First-principles data

compound  space group  case  method  result
Mo₂Y₅O₁₂  Pmn2₁  -  r²SCAN+U  avg. on-site spring constant k of Y 223 N/m; avg. on-site spring constant k of Mo 486 N/m; avg. on-site spring constant k of O 193 N/m
Li₂Sn(OH)₆·2H₂O  P2₁/c  temp. 300 K  r²SCAN+rVV10  single-grain lattice thermal conductivity κl (a axis, 100 nm grain) 5.2 W/mK; intragrain lattice thermal conductivity along b for a grain size of 100 nm 2.6 W/mK; lattice thermal conductivity along the c axis within a single 100 nm grain 4.7 W/mK
aluminum selenide  Cc  p-type transport  HSE06 with spin–orbit coupling  thermopower at 900 K for a doping level of 1e+18 cm⁻³ 730 μV K⁻¹; thermopower at 900 K for a doping level of 1e+19 cm⁻³ 531 μV K⁻¹; thermopower at 900 K for a doping level of 1e+20 cm⁻³ 334 μV K⁻¹; thermopower at 900 K for a doping level of 1e+21 cm⁻³ 141 μV K⁻¹
Al₃YC₃  P6₃/mmc  negative charge carriers (e⁻)  HSE06 with spin–orbit coupling  thermopower at 300 K for a doping level of 1e+18 cm⁻³ -471 μV K⁻¹; thermopower at 300 K for a doping level of 1e+19 cm⁻³ -276 μV K⁻¹; thermopower at 300 K for a doping level of 1e+20 cm⁻³ -108 μV K⁻¹; thermopower at 300 K for a doping level of 1e+21 cm⁻³ -31 μV K⁻¹